{"compound": "Zn4Se3S", "space_group": "P-43m", "system": "gap: G0W0, wavelength: 589, thickness: 500", "method": "r2SCAN", "calculated Kane energy parameter of the lowest vertical band-to-band transition [eV]": 11.94}
{"compound": "hexagonal Sr3(BO3)P", "space_group": "P63/mmc", "system": "gap: HSE06, wavelength: 589, thickness: 500", "method": "r2SCAN", "calculated Kane energy parameter of the lowest vertical band-to-band transition [eV]": 0.02}
{"compound": "AgHg2GaTe4", "space_group": "I-42m", "system": "gap: HSE06, wavelength: 589, thickness: 500", "method": "r2SCAN+rVV10", "calculated Kane energy parameter of the lowest vertical band-to-band transition [eV]": 3.32}
{"compound": "triclinic In2SiS3", "space_group": "P-1", "system": "gap: G0W0, wavelength: 589, thickness: 500", "method": "r2SCAN", "calculated Kane energy parameter of the lowest vertical band-to-band transition [eV]": 0.22}